Computed values

formula; symmetry; theory; calculated electronic band gap [eV]
Rb2BrF6; No. 12; DFT (r2SCAN); 1.16
rhombohedral CsGeCl3; -; hybrid DFT (HSE06); 2.43
CrP4O12; No. 4; hybrid DFT (HSE06); 1.71
Rb2Ce2TiSe6; No. 12; hybrid DFT (HSE06); 1.96